Simulation summary

When LiAg3Cl4 (space group C2/m) (+3% biaxial strain in the (001) plane) is calculated with PBE+D3(BJ), the calculated E_gap is 1.37 eV. When Ga2SiO5 (space group No. 62) (-1% (010) biaxial strain) is calculated with DFT (PBE), the lattice constant a is 7.943 Å, the cell length b is 6.026 Å, the cell parameter along the c axis is 7.727 Å, the density is 4.445 g/cm3, the average nearest-neighbour interatomic distance is 1.718 Å and the minimum first-shell coordination distance d_min of Ga is 1.801 Å.